Computed values

## β-Si3N4(10-10) with 4.5 NH2/nm² and 4.5 NH/nm², band of the symmetric N-H stretch of hydrogen-bonded NH2 bonded to Si (6 modes per cell), 1.3 nm² cell
DFT-PBEsol results
remark: not checked against measurements; rough, from few k-points
integrated IR absorption intensity per cell, summed over both in-plane polarisations: 1700 km/mol

## c-silicon, defect pair of interstitial C and a substitutional B impurity (C_i–B_Si), charge 0, spin 1/2, about C2v symmetry, nucleus: Si with 1 C at 1.87 Å and 3 Si at 2.34 to 2.44 Å, 1.87 Å from the atom with the most spin, mean of 2 alike
PBEsol on HSE06 geometries results
remark: the isotropic part lacks core polarization
²⁹Si Fermi contact term: 16.2 MHz
anisotropic HF interaction constant b for ²⁹Si (defined by A∥ = a + 2b): 0.09 MHz

## Cl segregated to the Σ11 (113)[1-10] symmetric tilt GB in face-centred cubic Cu, substituting for Cu, 3.14 solute atoms per nm²
DFT-r2SCAN results
minimum Cl-Cu distance: 2.36 Å
Bader charge on the chlorine solute: -0.61 e
normal expansion relative to the clean grain boundary: 0.14 Å

## cubic Al2Y in Fd-3m, Y vacancy (VY)
PBEsol + dilute-defect thermodynamics with r2SCAN vibrations results
remark: the same calculation in r2SCAN missed its lab check on diffusion in compounds
base-10 logarithm of the equilibrium number of defects per lattice site at 400 °C in the stoichiometric compound: -14.3
log₁₀ of the thermal-equilibrium defect concentration per lattice site at 400 °C for an 0.2 at.% Al excess: -8.7
log₁₀ of the thermal-equilibrium defect concentration per lattice site at 400 °C for an 0.2 at.% Y excess: -20.0